* Ga2O3 (space group R-3c), corundum-type structure, in tension along [10-10], other stresses relaxed: DFT-r2SCAN length of the most stretched Ga–O bond at 10% tensile strain 2.392 Å, length of the most stretched Ga–O bond at 12.5% tensile strain 2.536 Å